Task: estimate the rev-vdW-DF2 result for CH2CO(ads) on CO-precovered Ir(111) with a CO areal density of 7.8 × 10^14 cm⁻² (1.03 nm² cell) (remark: the layer rearranges into a higher form than its reference, and a lower one may exist).
Answer: shortest bond from adsorbate C to surface Ir 2.07 Å, C-H bond length within the adsorbate 1.10 Å, C-C bond length within the adsorbate 1.49 Å and C-O bond length within the adsorbate 1.21 Å